Computed values

Formula; Case; Functional; Remark; Result
Cr(110) on Y2SiO5(001) (X2 oxyorthosilicate structure); -; r²SCAN+rVV10; this method failed a lab check: a work of adhesion's change between two substrates; "work of separation 1.39 J/m²; work of adhesion (at most twice the metal's surface energy) 1.39 J/m²; contact angle 124 degrees"
TiPdGe/GaN(10-10) contact; -; r2SCAN; -; interface energy 0.77 J/m²
Ag₂SiO₃(001)/Mg₂Sn(110) junction; -; r²SCAN+rVV10; -; "work of separation 2.35 J/m²; shortest distance across 2.00 Å; interface dipole 0.33 eV"
Y5Si3 on InAlAs2(001); -; r2SCAN; -; interface energy -0.90 J/m²
P21 HfZrO4(10-2) [ferroelectric hafnia (210)] on Pmc21 AlGaN2(100) [wurtzite (11-20)]; -; r²SCAN+rVV10; -; "work of separation 2.18 J/m²; shortest distance across 1.81 Å; interface dipole -0.37 eV"
substitutional Mn impurity (Ga or In site) at the In₀.₂₅Ga₀.₇₅As/GaAs(001) interface; 1.56×10¹⁴ per cm²; r2SCAN; -; energy relative to the main interface site (in place of Ga, in the interior of In0.25Ga0.75As) -0.02 eV
CuGaS₂(101) on a CuAlS₂(101) substrate, fit 2; -; r²SCAN+rVV10 with HSE06 band edges; not checked against measurements; "valence offset (film less substrate) 0.30 eV; conduction offset (film less substrate) -0.65 eV"
ErPt2 on AlN(0001); -; r2SCAN; -; interface energy 1.57 J/m²
Sn(100) on Mo2N(001) (anti-anatase structure); -; r²SCAN+rVV10; -; "work of separation 2.04 J/m²; work of adhesion (at most twice the metal's surface energy) 1.19 J/m²; contact angle 0 degrees; spacing 2.46 Å"
W₃Ga/a-Al₂O₃ interface; -; r²SCAN with HSE06 band edges; "a learned potential made the glass; doubtful"; hole barrier 4.386 eV
KNbO₃/K₀.₅Na₀.₅TaO₃ heterostructure on a (001) SrTiO₃ substrate; -; a dielectric-dependent hybrid+SOC; this method failed a lab check: barrier for electrons; electron barrier from the first layer into the second 0.858 eV
Ti₃Ir/AlGaN₂(10-10) contact; -; r²SCAN with HSE06 band edges; this method failed its lab check; "electron barrier 1.64 eV; hole barrier 2.55 eV"
LaPd₃/Si(111) contact; -; r²SCAN with HSE06 band edges; this method failed its lab check; "electron barrier 0.61 eV; hole barrier 0.51 eV"
TiSi₂/Si(001) contact, with segregated Be; -; r²SCAN with HSE06 band edges; this method failed its lab check; "electron barrier 0.53 eV; hole barrier 0.59 eV"
WSi₂(110) (molybdenum disilicide type) covered by Ag(001); -; r²SCAN+rVV10; -; "work of separation 2.09 J/m²; work of adhesion (at most twice the metal's surface energy) 2.09 J/m²; contact angle 52 degrees; spacing 2.31 Å"
RbAu(100)/CaHCl(001) junction; -; r²SCAN+rVV10; -; "work of separation 0.22 J/m²; shortest distance across 3.03 Å; interface dipole -0.03 eV"
Pb₃Bi/a-SiO₂ interface; -; r²SCAN with HSE06 band edges; "a learned potential made the glass; doubtful"; hole barrier 5.334 eV
MoC(10-10)/Cs₂P₃(100) junction; -; r²SCAN+rVV10; -; "shortest distance across 1.78 Å; interface dipole 3.37 eV"
R-3 Mo3Te4(10-11) on Pmc21 AlGaN2(010) [wurtzite (10-10)]; -; r²SCAN+rVV10 with HSE06 band edges; this method failed a lab check: a barrier's change between two metals on one substrate; "electron barrier 2.63 eV; hole barrier 1.76 eV"
SnO(001) on a SrTiO₃(100) substrate; -; r²SCAN+rVV10 with HSE06 band edges; -; "valence offset (film less substrate) 1.80 eV; conduction offset (film less substrate) -1.29 eV"
Co₂AlSi₂(0001)/V₂AlC(0001) junction; -; r²SCAN+rVV10; -; "work of separation 4.49 J/m²; shortest distance across 2.32 Å; contact potential 0.11 eV"
RhSi/Si(110) contact; -; r2SCAN; -; interface energy 1.15 J/m²
CuSe2 on BAs(001); -; r²SCAN with HSE06 band edges; this method failed its lab check; "electron barrier 1.42 eV; hole barrier 0.34 eV"
P63/mmc Tm(10-10) on Cmcm Gd3NbO7(010); -; r²SCAN+rVV10; -; "shortest distance across 2.07 Å; interface dipole 0.37 eV"